First-principles data

Formula, Space group, Theory, Result
TaO(PO4), Pnma, evGW0, theoretical band gap 6.16 eV
HfNiGe, Pnma, r2SCAN, shear modulus 95 GPa; Young's modulus 240 GPa